First-principles data

cubic LaAlO$_3$(110) (distorted by relaxation) on an orthorhombic SrRuO$_3$(100) substrate | r2SCAN+rVV10 (remark: this method missed its lab check) | out-of-plane static permittivity of the film's bulk crystal 29.5 | bulk ε$_∞$ of the film material along the surface normal 4.48
cubic CaF$_2$(111) on a cubic Ni(111) substrate | r2SCAN+rVV10 (remark: this method missed its lab check) | high-frequency relative permittivity ε$_∞$ of the film normal to the interface 2.21
CuPd(110) coating on Si$_2$N$_2$O(010) | r2SCAN+rVV10 (remark: this method failed its lab check) | ideal work of separation 2.08 J/m2 | work of adhesion (lesser of the work of separation and twice the metal surface energy) 2.08 J/m2 | contact angle θ 86 °
YTe/ZnSe(110) interface | r2SCAN with HSE06 band edges (remark: this method failed its lab check) | n-type barrier height 0.65 eV | p-type barrier height 1.64 eV
Ga substituting for Si at the PtSi(110)/Si(111) interface, 0.65×10¹⁴ atoms/cm² | r2SCAN (remark: an idealized interface; this method failed its lab check) | segregation energy from bulk Si -1.15 eV | energy to transfer the dopant from the PtSi interior to the interface -0.12 eV | ΔΦ$_{Bn}$ (doped − undoped) 0.04 eV
MgAu on InAs(110) | r2SCAN with HSE06 band edges (remark: this method failed its lab check) | n-type barrier height -0.27 eV | p-type barrier height 0.52 eV
cubic LaNi$_2$(110) on a rhombohedral BaTiO$_3$(11$\bar{2}$0) substrate | r2SCAN+rVV10 (remark: this method failed a lab check: work of separation) | ideal work of separation 1.62 J/m2
hexagonal ZnO(11$\bar{2}$0) on a TiO$_2$(112) [I4$_1$/amd] substrate | r2SCAN+rVV10 | ideal work of separation 1.57 J/m2 | minimum distance across the interface d$_{min}$ 1.90 Å | dipole potential step across the interface -1.26 eV